Calculated properties

bare Co(0001), surface Co atom (bonded to 9 Co, and to Cl of the adsorbate; level with the adsorbate-free surface's top heavy atom; one of 3 alike) beside the adsorbed product of the step SiCl4 → SiCl3* + Cl*, coverage 1.19 per nm² / r2SCAN on r2SCAN+rVV10 geometries (remark: the product may have lower forms) / Co Bader charge (ground state) 0.14 e / final-state partial charge on Co from Bader analysis, including the charge of the core hole 0.01 e / local spin magnetic moment on Co in the ground state 1.86 Bohr magnetons / local spin moment of Co in the presence of the core hole 0.52 Bohr magnetons
Co atom inserted into amorphous GeO2, charge state 0, averaged over the lowest-energy site in each cell / r²SCAN (remark: a learned potential made the glass) / q_Bader(Co) 1.38 e / total magnetisation 3 Bohr magnetons